Simulation summary

SbPS2Se2 [P1] was studied in GW (G0W0@r²SCAN), where its computed band gap equals 1.82 eV. C4H4FN3O [P21/c] (at 6 GPa) was studied in LDA, where its hole mass (harmonic mean over directions) equals 3.784 m_e. Within r²SCAN, Mg3Zn4Te7 [Cm] (in the unit cell of Cd3Zn4Te7) is found to have a shear modulus (Hill average) of 18.83 GPa, a Young's modulus (Hill average) of 48.95 GPa, a Poisson's ratio (Hill average) of 0.300, a longitudinal speed of sound in a polycrystal of 3.760 km/s and a transverse speed of sound in a polycrystal of 2.011 km/s. Within rSCAN, PbSnS2 [Amm2] is found to have a hole mass (harmonic mean over directions) of 0.216 m_e. W3Se2Te4 [P3m1] (+1.6% axial strain in the [1-100] direction) was studied in GGA-PBEsol, where its computed smallest direct gap equals 0.356 eV. Ca2LaPt2PdGa3 [Amm2] was studied in optPBE-vdW (remark: doubtful: it relaxed to a cell whose proportions differ from the given one's by over 8%), where its density of states within about 0.2 eV of the Fermi level equals 0.526 states/eV per atom. CsCl-type TiCo was studied in EAM (force field), where its volume equals 14.2 Å³/atom. Within EAM (force field), WPd7 [I4/mmm] (at 1.5 GPa) is found to have a volume of 15.1 Å³/atom. Within HSE06, Al4ZrGeS10 [Amm2] is found to have a computed smallest direct gap of 1.585 eV and a hole mass (harmonic mean over directions) of 0.524 m_e. C4H9NO2Se [P-1] (+1% axial strain in the [010] direction) was studied in HSE06+D3(BJ) (remark: doubtful), where its electron effective mass equals 1.87 m_e. Within HSE06, InPb2 [I4/mmm] is found to have a volume of 29.6 Å³/atom. Within HSE06, Ca4Cd2As2BiSb [Cm] (on the lattice of Ca4Mg2As2BiSb) is found to have a computed smallest direct gap of 1.080 eV. Within r²SCAN, Ag4NiIn3 [P2/m] (+3% (100) biaxial strain) is found to have a volume of 19.1 Å³/atom. Within LDA, FeCoPtPd [Pmmm] is found to have a density of states within about 0.2 eV of the Fermi level of 0.801 states/eV per atom, a mean Fermi velocity of 3.350 10⁵ m/s, a spin polarisation near the Fermi level of -50.66 % and a largest spin moment on one atom of 2.865 μB. Ca2MnO3 [Immm] (+3.6% axial strain in the [010] direction) was studied in r²SCAN (remark: doubtful), where its hole mass (harmonic mean over directions) equals 5.067 m_e. Within BEEF-vdW, CsMnVF6 [P-31m] is found to have a magnetic moment of 0.78 μB/atom. Within r²SCAN, Cd4HgO5 [C2/m] is found to have a volume of 13.4 Å³/atom. Within r²SCAN, Pb6S5Se [C2/m] (+0.8% uniaxial strain along [100]) is found to have an energy relative to the unstrained cell of 0.329 meV/atom and a uniaxial stress, positive in tension of 0.514 GPa. Sn3GeO8 [Immm] was studied in HSE06, where its longest distance from O to its first shell of neighbours equals 2.076 Å. Ti2Nb3Ru5 [P4/mmm] (+1.5% shear deformation between [001] and [110]) was studied in HISS, where its computed band gap equals 0.00 eV. Within HSE06+D3(BJ), C7H4NiO2S7 [C2/c] (at 4 GPa) (remark: without LO-TO splitting) is found to have a highest zone-center phonon of 3189 cm-1. Within CHGNet 0.3.0 (machine-learned potential), KMnVF6 [P312] (-2% (0001) biaxial strain) is found to have a volume of 16.7 Å³/atom. Within MACE-MPA-0 (machine-learned potential), HgScAu [P-62m] is found to have a bulk modulus of 77 GPa. Ta2Nb4As3Sb3 [Cm] was studied in GGA-PBEsol, where its density of states within about 0.4 eV of the Fermi level equals 0.323 states/eV per atom.